{"formula": "tetragonal TiRh₂In", "sg": "P4/mmm", "xc": "PBEsol", "density of states within about 0.2 eV of the Fermi level [states/eV per atom]": 0.730, "mean Fermi velocity [10⁵ m/s]": 2.867, "Drude plasma energy (mean over directions) [eV]": 3.681, "Drude plasma energy (in the basal plane) [eV]": 4.273, "Drude plasma energy (along c) [eV]": 2.033, "resistivity times mean free path, ρλ (mean over directions) [10⁻¹⁶ Ω m²]": 13.85}
{"formula": "trigonal Nb₃Co₂Cu", "sg": "P3̄m1", "case": "+2% uniaxial strain along [11-20]", "xc": "r2SCAN+rVV10", "density of states within about 0.2 eV of the Fermi level [states/eV per atom]": 0.824, "energy relative to the unstrained cell [meV/atom]": 3.513, "uniaxial stress, positive in tension [GPa]": 3.985}
{"formula": "cubic Cr₇Ge", "sg": "Pm3̄", "case": "+1% biaxial strain in the (001) plane", "xc": "HSE06", "density of states within about 0.2 eV of the Fermi level [states/eV per atom]": 0.444, "energy relative to the unstrained cell [meV/atom]": 4.267, "mean in-plane stress, positive in tension [GPa]": 5.926}
{"formula": "orthorhombic LuSi", "sg": "Cmcm", "case": "on the lattice of HfSi", "xc": "LDA", "density of states within about 0.2 eV of the Fermi level [states/eV per atom]": 0.599}
{"formula": "orthorhombic CuIr₃", "sg": "Cmmm", "xc": "LDA", "density of states within about 0.2 eV of the Fermi level [states/eV per atom]": 1.530, "mean Fermi velocity [10⁵ m/s]": 3.172}
{"formula": "monoclinic AuAsTe", "sg": "Cm", "xc": "TM", "density of states within about 0.2 eV of the Fermi level [states/eV per atom]": 0.334}
{"formula": "trigonal HfZrNbTe₆", "sg": "P3m1", "xc": "rVV10", "density of states within about 0.2 eV of the Fermi level [states/eV per atom]": 0.500}
{"formula": "cubic TiAl₃", "sg": "Pm3̄m", "case": "on the lattice of TiRu3", "xc": "HSE06", "density of states within about 0.2 eV of the Fermi level [states/eV per atom]": 0.437, "mean Fermi velocity [10⁵ m/s]": 6.181}
{"formula": "Ti3Te5Se", "sg": "R3", "xc": "r2SCAN+D3(BJ)", "density of states within about 0.2 eV of the Fermi level [states/eV per atom]": 0.398}
{"formula": "hexagonal ScZrPd₄Ga₂", "sg": "P6̄m2", "xc": "HSEsol", "density of states within about 0.2 eV of the Fermi level [states/eV per atom]": 0.556}
{"formula": "hexagonal CaRh₃GaGe", "sg": "P6̄m2", "xc": "LDA", "density of states within about 0.2 eV of the Fermi level [states/eV per atom]": 0.475}
{"formula": "hexagonal Hf₂Se", "sg": "P6₃/mmc", "xc": "HISS", "density of states within about 0.2 eV of the Fermi level [states/eV per atom]": 0.308}
{"formula": "hexagonal Hf₄SiC₂S", "sg": "P6̄m2", "xc": "AM05", "density of states within about 0.2 eV of the Fermi level [states/eV per atom]": 0.318}
{"formula": "tetragonal ScNb₂Si₂", "sg": "P4/mbm", "xc": "LDA", "density of states within about 0.2 eV of the Fermi level [states/eV per atom]": 0.466}
{"formula": "rhombohedral Hf₂W₃", "sg": "R3̄m", "case": "on the lattice of Ti2W3", "xc": "AM05", "density of states within about 0.2 eV of the Fermi level [states/eV per atom]": 0.820}
{"formula": "Zr4BN3", "sg": "Pm-3m", "xc": "v2-sregTM", "density of states within about 0.2 eV of the Fermi level [states/eV per atom]": 0.316}
{"formula": "orthorhombic Ti₃MoIr₂", "sg": "Cmmm", "case": "+0.5% biaxial strain in the (001) plane", "xc": "OFR2", "density of states within about 0.2 eV of the Fermi level [states/eV per atom]": 0.402, "energy relative to the unstrained cell [meV/atom]": 0.541, "mean in-plane stress, positive in tension [GPa]": 1.671}
{"formula": "trigonal La₃In₂Al", "sg": "P3̄m1", "xc": "r2SCAN", "density of states within about 0.2 eV of the Fermi level [states/eV per atom]": 0.398, "Drude plasma energy (mean over directions) [eV]": 3.148, "Drude plasma energy (in the basal plane) [eV]": 3.135, "Drude plasma energy (along c) [eV]": 3.174, "resistivity times mean free path, ρλ (mean over directions) [10⁻¹⁶ Ω m²]": 33.20, "resistivity times mean free path, ρλ (in the basal plane) [10⁻¹⁶ Ω m²]": 33.30}
{"formula": "cubic NiAgGaAl", "sg": "F4̄3m", "xc": "GAM", "density of states within about 0.2 eV of the Fermi level [states/eV per atom]": 0.249, "mean Fermi velocity [10⁵ m/s]": 10.29, "shear modulus (Hill average) [GPa]": 42.95, "Young's modulus (Hill average) [GPa]": 114.7, "elastic constant C11 [GPa]": 135.6, "elastic constant C12 [GPa]": 105.6}
{"formula": "orthorhombic TaIr₅", "sg": "Cmmm", "xc": "mBEEF", "density of states within about 0.2 eV of the Fermi level [states/eV per atom]": 0.564}
{"formula": "rhombohedral In₄AlN₂As₃", "sg": "R3m", "xc": "r2SCAN", "density of states within about 0.2 eV of the Fermi level [states/eV per atom]": 0.115}
{"formula": "tetragonal Ta₃Pd₂", "sg": "I4/mmm", "xc": "r2SCAN", "density of states within about 0.2 eV of the Fermi level [states/eV per atom]": 0.655}
{"formula": "tetragonal Au₂CuSbSe₄", "sg": "I4̄2m", "case": "at 0.5 GPa", "xc": "TM", "density of states within about 0.2 eV of the Fermi level [states/eV per atom]": 0.455}
{"formula": "rhombohedral WRu₃Si₄", "sg": "R3", "case": "+0.75% shear strain between [11-20] and [1-100]", "xc": "r2SCAN+SOC", "density of states within about 0.2 eV of the Fermi level [states/eV per atom]": 0.521, "energy relative to the unstrained cell [meV/atom]": 0.288, "shear stress [GPa]": 0.918}